Computed values

r²SCAN+rVV10 run on BiSbTe3 in P2/m, interstitial Mn, an ordered alloy finished: QTAIM charge of the Mn atom with the defect in the +2 charge state = 0.99 e